Simulation summary

Crystal; Case; Method; Remark; Projectile dNN (t = 1.3 fs) [Å]; Projectile dNN (t = 13.1 fs) [Å]; Projectile dNN (t = 24.9 fs) [Å]; Projectile dNN (t = 39.2 fs) [Å]; Projectile dNN (t = 41.2 fs) [Å]; Projectile dNN (t = 81.5 fs) [Å]
free-standing single-layer hexagonal BN; one impact of a neutral 5 eV Cl atom, at normal incidence, aimed 0.1 Å from the highest B, flight line 0.10 Å from B and 1.38 Å from N, both in the top level, 0 K slab, depth below the top host atom, with heights above it negative; r2SCAN molecular dynamics; one trajectory, not a mean; 3.53; 2.89; 2.24; 1.58; 1.57; 2.87